CaCo2As2 (I4/mmm), neutral Co vacancy (V_Co), 25-atom cell
functional: GGA-PBE
density of states within about 0.4 eV of the Fermi level: 0.682 states/eV per atom
spin polarisation near the Fermi level: 5.23 %
net spin moment of the cell: 5.216 μB
largest spin moment on one atom: 0.701 μB

Pd2Si (dipalladium silicide) (P31m), neutral Pd-on-Si antisite (Pd_Si) (site 1 of 2), 27-atom cell
functional: GGA-PBE
density of states within about 0.4 eV of the Fermi level: 0.336 states/eV per atom

MgY (P-6m2), neutral Y vacancy (V_Y) (next to 3 Mg and 9 Y), 24-atom cell
functional: GGA-PBEsol
density of states within about 0.4 eV of the Fermi level: 0.986 states/eV per atom

bcc elemental iron (Im-3m), substitutional Mo dopant (Mo_Fe), 1 in 32
functional: GGA-PBEsol
remark: doubtful
density of states within about 0.4 eV of the Fermi level: 0.869 states/eV per atom
spin polarisation near the Fermi level: 27.51 %
net spin moment of the cell: 65.59 μB
largest spin moment on one atom: 2.329 μB